DFT results

r2SCAN+rVV10 predicts that a Cu adatom on Al(100) (remark: this method missed its lab check on barriers) has a hopping diffusion barrier in the easiest direction of 1.125 eV and a barrier for exchange with a surface atom of 0.350 eV.
r2SCAN gives an In atom (bonded to 6 O at 2.11 to 2.23 Å) in a-InGaZnO (In:Ga:Zn = 3:2:1) (defect-free, quenched sample 2) (remark: such values missed their lab check, which had only other elements; a learned potential made the glass) a quadrupole coupling C_Q of ¹¹⁵In of -121 MHz and a field-gradient asymmetry η of 0.67.
ωB97X-D3(BJ) gives the gas-phase protolysis Pt(CH2CHCH2)2 + HCl → Pt(CH2CHCH2)Cl + CH3CHCH2 a Pt-C distance (reacting bond in the first reactant) of 2.11 Å, a Pt-C Mayer bond order (reacting bond in the first reactant) of 1.77, a Hirshfeld charge on the Pt in the first reactant of 0.27 e, a H-Cl distance (reacting bond in the second reactant) of 1.28 Å and a H-Cl Mayer bond order (reacting bond in the second reactant) of 0.99.
HSE06 on r2SCAN geometries gives an O atom (bonded to 1 In, 1 Ga and 1 Zn; 3.84 Å from the defect) at interstitial H (charge -1; as a hydroxyl; nearest metals Ga at 2.5 Å, Ga at 2.6 Å, Ga at 2.9 Å, Ga at 3.0 Å and Zn at 3.2 Å) in a-InGaZnO (In:Ga:Zn = 1:2:1) (remark: such values missed their lab check; a learned potential made the glass; metals trap two of the electrons, and in HSE06 such forms are almost never as stable as charge +1) a quadrupole coupling C_Q of ¹⁷O of 4.90 MHz.
r2SCAN gives delta-Pd₂Al₃ (remark: not checked against measurements) a squared Drude plasma energy (along a) of 39.6 eV² and a squared Drude plasma energy (along c) of 25.4 eV².
B3LYP-D4/C-PCM with 12 explicit outer waters predicts that the aqueous [Cu(C₂H₇O₇P₂)(H₂O)₄]⁺ ion (octahedral, doublet, ligand bound by 1 alcohol OH and 1 phosphoryl O, protonated at coordinated alcohol O and phosphoryl O ×3; ligand, in any protonation state: 1-hydroxyethane-1,1-diphosphonate) (remark: a structure keeps a stray imaginary mode) has a mean bond length from Cu to the ligand's phosphoryl O of 1.993 Å, a mean bond length from Cu to the ligand's alcohol OH of 2.402 Å, a mean bond length from Cu to water of 2.108 Å, a number of hydrogen bonds donated to the outer waters of 10 and a number of hydrogen bonds accepted from the outer waters of 6.
HSE06 on r2SCAN geometries gives an H atom (neighbours Ga at 1.54 Å (which has 3 O), Ga at 1.86 Å (4 O); nearest O at 2.27 and 2.43 Å) at interstitial H (charge -1; as H on metal; nearest metals Ga at 1.5 Å, Ga at 1.9 Å, Ga at 2.9 Å, Ga at 3.2 Å and Ga at 3.3 Å) in a-Ga₂O₃ (remark: such values missed their lab check, which had only other elements; a learned potential made the glass; usually not the lowest form at this charge) a quadrupole coupling C_Q of ²H of 0.097 MHz and a field-gradient asymmetry η of 0.17.
transition-state theory on rev-vdW-DF2//r2SCAN+rVV10 gives MoCl5 adsorbed on a full inhibitor layer of aniline (bound by aniline → aniline*; 1.8 per nm²) on clean Pt(111) (1.67 nm² cell, gas at 10 Pa) (remark: not checked against measurements; with estimated vibrations) a log10 of the equilibrium fractional coverage by the intact molecule, ignoring reactions (400 °C) of -0.2.
harmonic transition-state theory on r2SCAN+rVV10//rev-vdW-DF2 gives *CH₃CHCH → *CH₃CCH + *H on NiSi₂(111) (Si-terminated) (remark: the same calculation in rev-vdW-DF2 missed its lab check on barriers) a log10 of the forward rate constant in s⁻¹ (200 °C) of -2.0, a log10 of the forward rate constant in s⁻¹ (300 °C) of 0.4, a log10 of the forward rate constant in s⁻¹ (400 °C) of 2.1 and a log10 of the backward rate constant in s⁻¹ (300 °C, per site at unit coverages) of 3.5.
r2SCAN+rVV10//rev-vdW-DF2 gives the reaction Mo(N(CH3)2)3(NH)* → Mo(HN(CH3)2)(N(CH3)2)2N* on Mo/N-terminated β-Mo2N(001) (remark: this method puts whole depositions too far uphill) a reaction energy (each species adsorbed separately) of 0.02 eV.
DD-RSH-CAM gives the point defect Wᵢ in CuAu-I Ga₀.₅Al₀.₅As (an ordered alloy) (remark: a lower state may be missing; this method missed its lab check on levels) an emission width at 300 K (electron capture at charge +1) of 0.22 eV.
r2SCAN+rVV10 gives an unsupported (110) nanosheet comprising 4 cationic layers of orthorhombic Pbcn-ZrO₂ (indexed on a 5.0 × 5.6 × 5.2 Å cell, bare) (remark: not checked against measurements; the Pbcn crystal isn't quite a minimum; it may have no barrier to the lower form; only metastable) a surface energy (mean of both faces) of 1.7 J/m², an energy relative to the bulk monoclinic (P21/c) phase of 648.0 meV per cation, an energy above the lowest structure found for this film of 21 meV per cation and a magnitude of the difference between its faces' vacuum levels of 0.00 eV.